| Compound | Symmetry | Theory | Mass per unit volume [g/cm^3] | Mean nearest-neighbour (NN) spacing [Å] | Cell parameter a [Å] | Lattice parameter c [Å] | Average of the 6 shortest interatomic distances from the Mo site [Å] |
|---|---|---|---|---|---|---|---|
| HfMo2VO8 | P-4m2 | r2SCAN | 6.366 | 1.972 | 3.919 | 9.328 | 1.992 |